compound, symmetry, case, method, remark, result, observed
Hg3STe2, "C2, #5", -, r2SCAN meta-GGA, -, highest zone-centre vibration of the computed cell 320.6 cm⁻¹, -
TiCo2Ge, "Fm-3m, #225", -, MS1, -, volume 12 Å³/atom, -
Zn2SiGePAs3, P1, -, r2SCAN+D3(BJ)-ATM, -, energy of formation -0.3 eV/atom, -
Mg6Ga2N, Fm-3m, -, r2SCAN+D4, -, volume 17 Å³/atom, -
AlBNAs, R3m, -3% biaxial strain in the (11-20) plane, HSE06 hybrid DFT, -, computed band gap 0.7 eV, -
TaMo2, "Cmmm, #65", -, HSE06 hybrid DFT, doubtful: it includes the strain energy of another functional's geometry, energy of formation -0.2 eV/atom, -
SrUO4, "R-3m, #166", -, DFT (PBEsol), -, energy of formation -3.3 eV/atom, "formation enthalpy -3.394 eV/atom (α, 298 K, solution calorimetry)"
Ti3N, R-3c, -, DFT (PBEsol), -, lowest optical phonon at the zone centre (negative if imaginary) 154.7 cm⁻¹, -